Computed values

formula; space group; functional; average distance between C and its 4 nearest neighbours [angstrom]
CGeSi2; I212121; DFT (PBEsol); 1.980
CGe3Pb2Si2; Fmm2; DFT (PBEsol); 2.124
C2Si3; Cm; DFT (PBEsol); 1.745
C6PbSi5; Cm; DFT (r2SCAN); 1.956